Simulation summary

isolated slab with 10 metal-atom layers built from bulk P42/nmc HfO2 in the (101) orientation, indices in the a, b, c = 3.6, 3.6, 5.2 Å setting, adsorbate-free | r2SCAN+rVV10 (remark: not checked against measurements) | cation-plane spacing d(1–2), numbered from the outermost plane, mean of top and bottom 2.876 Å | cation-plane spacing d(2–3), numbered from the outermost plane, mean of top and bottom 2.927 Å | cation-plane spacing d(3–4), numbered from the outermost plane, mean of top and bottom 2.931 Å | cation-plane spacing d(4–5), numbered from the outermost plane, mean of top and bottom 2.934 Å | cation-plane spacing d(5–6), numbered from the outermost plane, mean of top and bottom 2.935 Å
freestanding (100)-oriented nonpolar Pbcn ZrO2 thin film with a thickness of 5 cation layers, indices in the a, b, c = 5.0, 5.6, 5.2 Å setting, adsorbate-free | r2SCAN+rVV10 (remark: not checked against measurements; the Pbcn crystal isn't quite a minimum; it may have no barrier to the lower form; only metastable) | cation-plane spacing d(1–2), numbered from the outermost plane, mean of top and bottom 2.253 Å | cation-plane spacing d(2–3), numbered from the outermost plane, mean of top and bottom 2.588 Å